First-principles data

With r2SCAN+rVV10, we obtain for an isolated slab with 8 metal-atom layers built from bulk P21/c HfO₂ in the (110) orientation (with 1 × (O added as a peroxide) on each face per 38 Å² cell) (remark: not checked against measurements) a surface formation energy (mean of both faces, relative to the crystal and free O2 at 0 K) of 1.92 J/m2, a relative energy ΔE taking the bulk m-phase (P21/c) and isolated O₂ at 0 K as zero of 568.3 meV per cation, a chemisorption energy per O from O₂ as a peroxo species on the bare film (negative when favoured) of 0.054 eV, an absolute vacuum-level difference between the two surfaces of 0.00 eV and an ionization potential change ΔI compared with the bare slab (bulk valence band top to vacuum level, both faces averaged) of 0.43 eV.